Computed values

PBEsol predicts that Sc-site Ti (Ti_Sc) in ScOF (Fddd) (1 of 8 replaced) has an energy of substitution of 2.43 eV.

MACE-MPA-0 (machine-learned potential) predicts that the (010) surface plane of Ge₃SiC (Cm) (film 7.3 angstroms in thickness) has a surface formation energy of 0.83 J/m^2.

PBEsol+D3(BJ) gives Al₂PAs (P-6m2) (remark: doubtful: it includes the strain energy of another functional's geometry) a ΔEf of -0.33 eV per atom.

PBEsol predicts that Na₂AgAsS₄ (Pmn2₁) has a ΔEf of -0.50 eV per atom.

WC gives P substituting for O in PuO2 (Fm-3m) (12.5% P) (remark: doubtful) a density of states within about 0.4 eV of the Fermi energy of 1.259 states/eV per atom and a spin polarization near the Fermi level of 96.82 %.

HSE03 gives the (100) surface of Hf2TiCrN4 (I-4m2) (6.6 Å film) a work function φ of 2.44 eV.

HSE06 gives a neutral Ni vacancy (7-fold site) in SrCaNi4Sn2 (P-6m2) (32-atom cell) a density of states within about 0.4 eV of the Fermi energy of 0.461 states/eV per atom.

PBEsol gives Co₄PdAl₅ (P4/mmm) a ΔEf of -0.66 eV per atom.